Simulation summary

Calculations on Sr$_{2}$ScMg$_{3}$Sn$_{4}$ (space group P$\bar{4}$m2) with r2SCAN yield a calculated electronic band gap E$_{g}$ with SOC included of 0.00 eV.
Calculations on Cs4FeO3 (space group P-1) with r²SCAN+U+rVV10 yield an energy above the convex hull of 0.0 meV per atom and a crystal density of 5.10 g cm⁻³.